Computed values

B for Si in plane 3 (site 1, with 4 Si as neighbours) at a contact of amorphous Ti0.50Si0.50 on Si, sample 5 | HSE06 with spin–orbit coupling | segregation energy from the bulk: -1.29 eV | shift of the electron barrier: 0.457 eV